Within HSE06 hybrid DFT, CdAg2SiSe3S in Cm is found to have a calculated smallest valence-to-conduction band separation at the same k-point of 1.65 eV.
Within r2SCAN+rVV10, silver plumbite (Ag2PbO2) in C2/c is found to have a bulk elastic modulus of 55 GPa.
Within r2SCAN+U, V4CrFe3O16 in C2 is found to have a shear modulus of 56 GPa and a Young modulus of 149 GPa.
Within r2SCAN meta-GGA, CuLaSbO in P4/nmm is found to have a net spin moment of 0.00 Bohr magnetons per atom.
Within DD-r2SCANH with spin-orbit coupling, Cu2Al2SeS3 in C2 is found to have a DD-r²SCANH direct–fundamental gap difference Eg,dir − Eg of 0.00 eV.
Within r2SCAN+rVV10, potassium metaborate (KBO2) in R-3c is found to have a net spin moment of 0.00 Bohr magnetons per atom.
The point defect Mg(i) in Cd5TeSe4 in P3m1 was studied in r2SCAN+rVV10 (remark: with one Cd atom pushed out of its site), where its volume change on inserting one Mg atom equals 13.7 Å³.
Within r2SCAN meta-GGA, the (10-13) surface of Ir3Si2 in P-3m1 is found to have an E_vac − EF of 5.06 eV.